compound	space group	case	theory	remark	result	experiment
orthorhombic V-Pd compound V4Pd (100)	Fmmm	9.2 Å slab	PBEsol	-	calculated band gap 0.00 eV	-
orthorhombic Ta-Ti-W-Re compound TaTiW4Re8	Amm2	-	MACE-MPA-0 (machine-learned potential)	-	v_t (polycrystal) 2.366 km/s; θ_D from elastic constants 318.3 K	-
YInSe3	R3m	As substituting for Se (next to 1 In), 1 in 21	MACE-MPA-0+D3(BJ) (machine-learned potential)	-	substitutional energy 1.79 eV	-
CdI2-type TiTe2	-	bismuth incorporated on the titanium sublattice (Bi_Ti), sublattice concentration 1/9	rVV10	-	electronic DOS in a window of about ±0.4 eV centered on the Fermi energy 0.551 states/eV per atom	-
Ga5P3As2	Imm2	(100) surface, 5.9 Å film	r2SCAN+D4	-	calculated lowest direct band-gap energy E_dir 0.899 eV	GaP0.6As0.4 (alloy, F-43m): smallest direct gap 2.16 eV (polycrystal, 1e+17 carriers per cm³, 300 K, electroreflectance)
monoclinic Mn-Co compound Mn3Co2 (001)	C2/m	11.6 Å slab	PET-OMat-S (machine-learned potential)	-	surface energy σ 2.87 J/m2	-
trigonal AsTe2 (0001)	P-3m1	10.9 Å slab	HSE06	doubtful: it includes the strain energy of another functional's geometry	surface energy σ 0.24 J/m2	-
orthorhombic Sr-Al-Pb-Bi compound Sr2AlPbBi4	Pmma	-	PBEsol	-	V/N 29.5 Å3/atom	-